Calculated properties

Q: What does DFT (PBEsol) give for wolframite-type MgO$_4$W?
A: The formation energy is -2.5 eV/atom.
When it is measured, the formation enthalpy is -1515.1 kJ/mol (298 K).

Task: estimate the DFT (LDA) result for cubic BaO$_3$Zr in Pm-3m.
Answer: elastic constant C$_{33}$ 351 GPa, elastic constant C$_{44}$ 88.0 GPa and elastic constant C$_{66}$ 88.0 GPa